First-principles data

1. (101) surface of α-cristobalite SiO2 with a single-silanol density of 4.9 nm⁻², C atom (in a molecule with no bond to the surface; bonded to 4 C; one of 2 alike) of intact adsorbed 2,2,6,6-tetramethyl-3,5-heptanedione (enol), surface coverage 0.61 nm⁻²: PBEsol ΔSCF on r2SCAN+rVV10 geometries (remark: not checked against measurements) core-level C 1s binding-energy shift (relative to C bonded to 4 C in gaseous Hthd, a mean over 2 such atoms) 0.15 eV
2. amorphous HfO2 with a surface OH density of 6.7 nm⁻², C atom (bonded to 3 H and O; one of 4 alike) of intact adsorbed Ti(OMe)4, surface coverage 0.84 nm⁻²: HSE06 ΔSCF on r2SCAN+rVV10 geometries (remark: not checked against measurements; one small patch, and a learned potential made the glass; a bond of the surface opens) core-level C 1s binding-energy shift (relative to C bonded to 3 H and O in gaseous Ti(OMe)4) -1.33 eV